Computed values

Formula; Space group; Theory; Minimum phosphorus–oxygen bond distance d_min [Å]; Minimum manganese–oxygen bond distance d_min [Å]; Minimum zinc–oxygen bond distance d_min [Å]
ZnMn2(PO4)2; No. 15; r²SCAN+U; 1.51; 2.01; 2.05